Simulation summary

With LDA, we obtain for monoclinic ordered GaSb0.25As0.75 (Cm) (-1.5% uniaxial strain along [001]) an E_strain of 1.686 meV/atom and a longitudinal stress in uniaxial tension (+) or compression (−) of -1.507 GPa. With r²SCAN+D3(BJ), we obtain for rhombohedral InGeTe3 (R-3) (-1.5% biaxial strain in the (0001) plane) an E_strain of 4.576 meV/atom and a ⟨σ_∥⟩ (tension positive) of -1.528 GPa.